DFT results

## coloradoite (mercuric telluride), (110)-oriented surface, film thickness 4.6 Å
DFT (PBE) results
remark: doubtful: it includes the strain energy of another functional's geometry
surface energy: 0.06 J/m2

## HfZr (11-20) in P-6m2, film thickness 16.1 Å
SevenNet-0 (machine-learned potential) results
surface energy: 1.67 J/m2

## GeSiO4 (001) in P2/c, film thickness 4.7 Å
RPBE results
remark: doubtful: it includes the strain energy of another functional's geometry
surface energy: 0.17 J/m2

## GeTi2O6 (001) in C2, film thickness 11.9 Å
DFT (PBEsol) results
surface energy: 1.56 J/m2

## thallium(I) chloride (001) in Fm-3m, film thickness 6.5 Å
WC results
remark: doubtful: it includes the strain energy of another functional's geometry
surface energy: 0.05 J/m2

## HfZr2S6 in P-3m1, (11-20) surface, 9.3 Å film
DFT (PBE) results
remark: doubtful: it includes the strain energy of another functional's geometry
surface energy: -0.06 J/m2

## WMo3N2 (100) in Imm2, film thickness 8.4 Å
DFT (PBEsol) results
surface energy: 2.33 J/m2

## LiFeP (100) in P4/nmm, film thickness 9.1 Å
r2SCAN meta-GGA results
remark: doubtful: it includes the strain energy of another functional's geometry
surface energy: 1.78 J/m2

## Mg4SeTe3 (010) in Cm, film thickness 9.0 Å
PET-OMat-S (machine-learned potential) results
surface energy: 0.28 J/m2

## MgZn4S4Se (11-20) in R3m, film thickness 5.9 Å
DFT (PBE) results
surface energy: 0.39 J/m2

## Cr2AsSb (100) in Pmn2_1, film thickness 5.5 Å
DFT-LDA results
remark: doubtful: it includes the strain energy of another functional's geometry
surface energy: 1.55 J/m2

## LiPd2Cu (110) in Fm-3m, film thickness 6.4 Å
r2SCAN meta-GGA results
remark: doubtful: it includes the strain energy of another functional's geometry
surface energy: 1.34 J/m2

## tetragonal tungsten disilicide (001), film thickness 3.9 Å
DFT (PBEsol) results
surface energy: 2.68 J/m2

## magnesium metavanadate (010) in C2/m, film thickness 3.5 Å
SevenNet-0 (machine-learned potential) results
surface energy: 0.31 J/m2

## Pb6S5Se in C2/m, (100) surface, 18.9 Å film
PET-OMat-S (machine-learned potential) results
surface energy: 0.38 J/m2

## Al5InSb6 (10-10) in P31m, film thickness 6.5 Å
MACE-MPA-0 (machine-learned potential) results
surface energy: 0.41 J/m2

## GaSb in I-4m2, (100) surface, 16.6 Å film
DFT (PBEsol) results
remark: doubtful: it includes the strain energy of another functional's geometry
surface energy: 0.47 J/m2

## Co2Al5 (100) in C2/m, film thickness 4.2 Å
MACE-MPA-0 (machine-learned potential) results
surface energy: 1.57 J/m2

## BeGeAs2 (11-20) in R3m, film thickness 3.9 Å
PET-OMat-S (machine-learned potential) results
surface energy: 0.57 J/m2

## orthorhombic calcium tin oxide (001), film thickness 5.6 Å
DFT-LDA results
remark: doubtful: it includes the strain energy of another functional's geometry
surface energy: 1.42 J/m2

## Au3Mg2 in P-3m1, (0001) surface, 11.2 Å film
r2SCAN meta-GGA results
remark: doubtful: it includes the strain energy of another functional's geometry
surface energy: 0.79 J/m2

## CoNiB2 (001) in P2_1/m, film thickness 10.7 Å
DFT (PBEsol) results
surface energy: 2.59 J/m2

## L10 NiCu (110) in P4/mmm, film thickness 14.2 Å
BLYP results
surface energy: 1.60 J/m2

## GaAlSb2 (010) in Cm, film thickness 4.4 Å
DFT-LDA results
remark: doubtful: it includes the strain energy of another functional's geometry
surface energy: 0.59 J/m2

## greenockite (cadmium sulphide), (10-10)-oriented surface, film thickness 10.9 Å
r2SCAN meta-GGA results
remark: doubtful: it includes the strain energy of another functional's geometry
surface energy: 0.41 J/m2

## Ni2GeSi in Pmn21, (010) surface, 10.7 Å film
DFT (PBE) results
surface energy: 1.63 J/m2

## fcc palladium (111), film thickness 9.1 Å
PET-OMAD-S (machine-learned potential) results
surface energy: 1.55 J/m2
measured: Pd (fcc, Fm-3m): mean surface energy = 2.1 J/m²

## hcp Zn in P63/mmc, (10-11) surface, 8.3 Å film
DFT (PBE) results
surface energy: 0.68 J/m2
measured: Zn (hcp, P63/mmc): mean surface energy = 0.8 J/m²

## KCaCO3F (11-20) in P-6m2, film thickness 10.3 Å
DFT (PBE) results
surface energy: 0.41 J/m2

## marcasite iron ditelluride (001), film thickness 3.9 Å
vdW-DF-cx results
remark: doubtful: it includes the strain energy of another functional's geometry
surface energy: 1.04 J/m2

## MgCdZn2O4 (010) in Amm2, film thickness 11.8 Å
WC results
remark: doubtful: it includes the strain energy of another functional's geometry
surface energy: 2.57 J/m2

## PbSn4Se5 (110) in I4/mmm, film thickness 9.0 Å
DFT-LDA results
surface energy: 0.32 J/m2